When Al (fcc) sigma-9 (221)[1$\bar{1}$0] symmetric tilt boundary containing Hg (substitutional at an Al site 0.6 Å from the GB plane, one solute per 0.96 nm²) is calculated with r²SCAN (remark: this method missed its lab check), the segregation energy from a substitutional site in bulk Al (negative if bound) is -0.49 eV.